Simulation summary

compound & symmetry & functional & result \\
\hline
Rb2PmHoS4 & P2/m & r2SCAN+rVV10 & a-axis hole effective mass 0.63 mₑ; b-axis hole mass m_h,b 0.64 mₑ; out-of-plane hole effective mass (⊥ ab) 4.0 mₑ \\
monoclinic Au3 Cu8 & C2/m, no. 12 & r2SCAN & optical absorption per unit volume of a small spherical particle in water between 400 and 700 nm 28 μm²/μm³; optical absorption per unit volume of a small spherical particle in water between 700 and 1350 nm 1.8 μm²/μm³ \\
rhombohedral Ag4 S8 Sb3 & R-3m, no. 166 & r2SCAN & (ρλ)_max (worst transport axis) 26.7 ×10⁻¹⁶ Ω m² \\
tetragonal As3 Rh4 Ti1 Y2 & P-4m2, no. 115 & r2SCAN & imaginary dielectric function ε_2 (interband only) at 0.5 eV 46; imaginary dielectric function ε_2 (interband only) at 0.75 eV 29; imaginary dielectric function ε_2 (interband only) at 1 eV 19; imaginary dielectric function ε_2 (interband only) at 1.25 eV 17; imaginary dielectric function ε_2 (interband only) at 1.5 eV 18; imaginary dielectric function ε_2 (interband only) at 2 eV 21 \\
NbFe & Pm-3m & r2SCAN & site-resolved magnetic moment (Nb) -0.43 μ_B; site-resolved magnetic moment (Fe) 1.85 μ_B \\
monoclinic Cr1 S6 Sc1 Y2 & P21/c, no. 14 & r2SCAN & m_e* 2.00 mₑ \\
rhombohedral H3 O3 Sc1 & R-3, no. 148 & r2SCAN shifted to the HSE06 gap & long-wavelength index of refraction 1.70; ε_inf 2.88; refractive index at a wavelength of 589 nm 1.72; long-wavelength birefringence 0.006; birefringence Δn at 589 nm 0.006; ν_d 54 \\
Cs2NaMg2H7 & I4/mmm & r2SCAN+rVV10 & n-type DOS effective mass 2.9 mₑ; effective density of states at the conduction band edge at 300 K 1.2e+20 cm^-3; spacing of the two lowest CBs 0.22 eV; effective mass (holes) 1.1 mₑ; hole DOS effective mass 3.6 mₑ; N_V (300 K) 1.7e+20 cm^-3 \\
BaScBS4 & P21/m & r2SCAN & minimum boron–sulfur bond distance d_min 1.91 Å; minimum scandium–sulfur bond distance d_min 2.52 Å; minimum barium–sulfur bond distance d_min 3.01 Å \\
rhombohedral Rh1 S6 Zr3 & R-3, no. 148 & r2SCAN & modulus of elasticity in shear 47.3 GPa; Young's modulus E 117 GPa; Poisson's coefficient ν 0.24; mass density 4.76 g/cm³; K 73.5 GPa; elastic anisotropy (universal index) 0.13 \\
tetragonal Bi1 Mn1 Na1 & P4/nmm, no. 129 & r2SCAN & paramagnetic Curie–Weiss temperature -1600 K; minimum spin-wave velocity 8.9 km s⁻¹ \\
monoclinic Ca1 Co3 O14 P4 & P21/c, no. 14 & r2SCAN+U & n-type DOS effective mass 26 mₑ; effective density of states at the conduction band edge at 300 K 3.2e+21 cm^-3; splitting between the lowest CB and the next like-spin CB 0.08 eV; effective mass (holes) 19 mₑ; hole DOS effective mass 9.9 mₑ; N_V (300 K) 7.8e+20 cm^-3 \\
trigonal Cl6 K1 Tc1 Tl1 & P-31c, no. 163 & r2SCAN+rVV10 & electron eff. mass (ab plane) 10 mₑ; electron effective mass m_e* along the c direction 45 mₑ \\
tetragonal Co9 Mn1 Nb2 & P4/mmm, no. 123 & r2SCAN & Nb 4d partial density of states at the Fermi level per eV per Nb atom 0.25; Mn 3d partial density of states at the Fermi level per eV per Mn atom 0.60; Co 3d partial density of states at the Fermi level per eV per Co atom 0.72 \\
orthorhombic Hf1 Zn3 & Cmcm, no. 63 & r2SCAN & incompressibility 115 GPa \\
trigonal Fe1 Mg1 O6 Te1 & P312, no. 149 & r2SCAN+U & electron eff. mass (ab plane) 4.9 mₑ; electron effective mass m_e* along the c direction 2.4 mₑ \\